DFT (PBEsol) predicts that the 180° (100) wall between ferroelectric domains of Pca21 orthorhombic HfO2 (tetragonal mode keeps its sign, polar-layer registry shifted by half a unit cell, lattice strain of 0% in a and -3% in b, normal to the polar direction) (remark: not checked against measurements; the functionals may have ended in unlike forms of the wall) has a σDW of 533.3 mJ/m².